Simulation summary

Tl2MgCoF6 (Fm-3m) by HSE06 → calculated band gap 5.0 eV
Sc3Ag2Al (Cmmm, #65) by r2SCAN → electrons per atom (filled shells, Sc 3d) 1.9, band centre from the Fermi level (filled shells, Sc 3d) -1.74 eV, electrons per atom (filled shells, Ag 4d) 9.7, band centre from the Fermi level (filled shells, Ag 4d) -5.38 eV, electrons per atom (filled shells, Al 3p) 2.7, band centre from the Fermi level (filled shells, Al 3p) -2.30 eV